reaction in which H₂O₂ in water oxidizes the indium–antimony bond of the InSb model cluster InCl₂(H₂O)-SbH₂, 3 further explicit waters, etchant at 1 mol/L, multistep oxidation | ωB97M-V/C-PCM//B3LYP-D4 (remark: this method missed its lab check; the change with temperature is unreliable; the metal has fewer neighbors than in many solids, so may react far more easily than its film; the metal may hold too few waters; ωB97M-V's barriers on metals are below measured ones) | common logarithm of the transition-state theory (TST) rate per bond per second in 1 molar etchant at 80 °C -5.4
In–O bond rupture upon HF₂⁻ attack on the In-silicate model compound In(OH)₂(H₂O)-OSi(OH)₃ in aqueous media, 3 further explicit waters, etchant at 1 mol/L, a path on which the metal first binds the new group | r2SCAN-D4/SMD//B3LYP-D4 (remark: this method missed its lab check; the change with temperature is unreliable; the metal has fewer neighbors than in many solids, so may react far more easily than its film; the metal may hold too few waters; ωB97M-V's barriers on metals are below measured ones; forms with a further bridge, which can be much lower, were left out) | common logarithm of the transition-state theory (TST) rate per bond per second in 1 molar etchant at 80 °C 7.9